r2SCAN+rVV10 gives tricarbonyl(trimethylenemethane)ruthenium adsorbed on a full inhibitor layer of phenol (bound by phenol → C6H5O* + ½ H2; 5.6 per nm²) on TiN (100), bare (cell footprint 1.78 nm²) a shortest distance from the molecule's C to an inhibitor's H of 2.62 Å, a height of the precursor's Ru above the undisturbed layer's top heavy atom of 4.0 Å and a net Bader charge of the adsorbed molecule of -0.01 e.